First-principles data

compound; space group; system; method; root-mean-square displacement of Ge along one axis at 298 K by r2SCAN [Å]
Ru2LaGe2; I4/mmm, #139; element: Ge; r²SCAN, harmonic; 0.07